Simulation summary

crystal & space group & system & functional & remark & result \\
\hline
(001)-oriented Ca3CuRh surface & #59 & 6.5 Å thin film & rVV10 & doubtful: it includes the strain energy of another functional's geometry & surface formation energy 0.64 J/m2 \\
(101)-oriented Au2BrCs3 surface & #123 & 8.0 Å thin film & PET-OMAD-S+D3(BJ) (machine-learned potential) & - & surface formation energy 0.56 J/m2 \\
B2Fe5Hf & #71 & neutral iron vacancy (10-fold site), 24 atoms per supercell & PBEsol & - & electronic DOS in a window of about ±0.4 eV centered on the Fermi energy 0.728 states/eV per atom; near-E_F spin polarization -7.38 %; M_tot per cell 24.3 Bohr magnetons; maximum site-projected spin moment 1.861 Bohr magnetons \\
CuGa4Pt3Y2 & #115 & neutral antisite copper on the platinum sublattice (5-fold site), 30 atoms per supercell & r²SCAN+SOC & - & electronic DOS in a window of about ±0.4 eV centered on the Fermi energy 0.480 states/eV per atom \\
AgBaBi & #187 & - & PBEsol & - & electronic DOS in a window of about ±0.2 eV centered on the Fermi energy 0.189 states/eV per atom; ⟨v_F⟩ 2.687 10⁵ m/s \\
(100)-oriented Pd7Ti3 surface & #12 & 6.9 Å thin film & r2SCAN & - & electronic DOS in a window of about ±0.2 eV centered on the Fermi energy 0.769 states/eV per atom \\
Ir3RuSi4Y2 & #115 & germanium on the silicon site (site 2 of 3), substituted fraction x = 1/16 & HSE06 & - & electronic DOS in a window of about ±0.4 eV centered on the Fermi energy 0.375 states/eV per atom \\
Al6AsP5 & #21 & mercury on the aluminum site (next to 1 As and 3 P), substituted fraction x = 1/24 & PBEsol & - & calculated maximum bandgap in the neighbourhood of the Fermi energy 1.228 eV; calculated electronic gap between occupied and empty levels 0.000 eV \\
Sn2Te2Se & R-3m & sheet, 2 layers & r2SCAN & doubtful: the k-mesh, or the interpolation on it, may be too coarse & electronic DOS in a window of about ±0.2 eV centered on the Fermi energy 0.426 states/eV per atom \\
AlPt & - & film, in (110) orientation,, thickness ≈ 9 Å, In substituted for the outermost Al & r2SCAN & - & electron work function 3.99 eV \\
CoFe4 & #69 & - & PBEsol & - & magnetic moment 2.18 μB/atom \\
Al5As3Ga3P5 & #8 & neutral phosphorus vacancy (site 1 of 5), 32 atoms per supercell, pure elements as reference & PBEsol+D3(BJ) & doubtful: it includes the strain energy of another functional's geometry & formation enthalpy 3.45 eV \\
AgSc2Zr2 & #139 & neutral antisite scandium on the zirconium sublattice, 25 atoms per supercell & PBEsol & - & electronic DOS in a window of about ±0.4 eV centered on the Fermi energy 1.198 states/eV per atom \\
Fe (iron) & #191 & (11-20)-oriented surface, 9.5 Å thin film & r2SCAN & - & magnetic moment 2.85 μB/atom \\
(11-20)-oriented AuCoS2 surface & #194 & 6.6 Å thin film & r²SCAN+rVV10 & doubtful: it includes the strain energy of another functional's geometry & surface formation energy 1.08 J/m2 \\
Ba2CeO6Pt & #225 & neutral cerium vacancy, 40 atoms per supercell, pure elements as reference & HSE06 & doubtful: it includes the strain energy of another functional's geometry & formation enthalpy 14.69 eV \\